DFT results

crystal  symmetry  case  experiment  functional  surface energy γ [J/m2]
w-BN(10-10)  No. 186  6.6-Å-thick slab  -  DFT (PBEsol)  0.37
LaYS3(11-20)  No. 156  4.5-Å-thick slab  -  DFT (PBEsol)  0.59
ceria (CeO2)  -  (111) surface plane, 6.3-Å-thick slab  CeO2 (Fm-3m): mean surface energy 1.16 J/m² (surface enthalpy, anhydrous surface, averaged over facets, calorimetry on nanoparticles)  RPBE  0.51
Hf2NbN3(001)  No. 71  9.5-Å-thick slab  -  DFT (PBEsol)  2.98